DFT results

[r²SCAN] NaLiSrBr4 (Cm), at 2 GPa: lowest Γ-point phonon frequency excluding acoustic modes (imaginary reported as negative) = 32.78 cm⁻¹